DFT results

Ga3In2PSb4 (R3m), (11-20) face, film 8.7 angstroms in thickness by r2SCAN meta-GGA => electron affinity (EA) 3.86 eV
RaLi2GeSe4 (I-42m), (1 0 0) face, film 7.0 angstroms in thickness by DFT (PBEsol) => electron affinity (EA) 3.77 eV
PdFr2Br6 (Fm-3m), (1 1 1) face, film 18.6 angstroms in thickness by HSE06 hybrid DFT => electron affinity (EA) 4.82 eV
Al2Se5 (C2/m), atomically thin sheet, N = 2 layers by N12-SX => electron affinity (EA) 3.46 eV
CdZn3S4 (Cm), (010) surface, 5.8 Å film by r2SCAN meta-GGA => electron affinity (EA) 3.44 eV
SnKFI2 (P21/m), atomically thin sheet, N = 2 layers by HISS => electron affinity (EA) 2.62 eV
CaO2, (001) film, about 14 Å thick by HISS => electron affinity (EA) 0.68 eV
BaCuSF, (100) film, about 8 Å thick, with Br for the outermost F by r2SCAN meta-GGA => electron affinity (EA) 2.98 eV
AcPtI, neutral Pt vacancy in a sheet, 24-atom cell by r2SCAN meta-GGA => electron affinity (EA) 4.20 eV
W2SrO6 (C2/m), (0 1 0) face, film 4.4 angstroms in thickness by r2SCAN meta-GGA => electron affinity (EA) 3.57 eV
NiAs-type magnesium telluride (P63/mmc), (11-20) face, film 10.5 angstroms in thickness by r2SCAN meta-GGA => electron affinity (EA) 3.95 eV
CoCsF3 (P63/mmc), (11-20) face, film 12.5 angstroms in thickness by r2SCAN+rVV10 => electron affinity (EA) 3.43 eV
RhNaRb2Br6 (P-3m1), (11-20) face, film 11.0 angstroms in thickness by HSE06 hybrid DFT => electron affinity (EA) 3.98 eV
monoclinic Y2O3 (C2/m), (001) surface, 5.6 Å film by HSE06 hybrid DFT => electron affinity (EA) 1.48 eV [expt.: Y2O3 (Ia-3): electron affinity 1.84 eV]
SnPb3Se4 (I4/mmm), (1 0 0) face, film 12.1 angstroms in thickness by BEEF-vdW => electron affinity (EA) 3.51 eV
Sn2S3Te, sheet by HISS => electron affinity (EA) 5.25 eV